formula, symmetry, case, functional, remark, energy relative to the P3m1 order with 31% unlike pairs [meV/atom]
Mo2SSe2Te, P3m1, P3m1 order with 27% unlike pairs, DFT-LDA, doubtful: it includes the strain energy of another functional's geometry, -2.775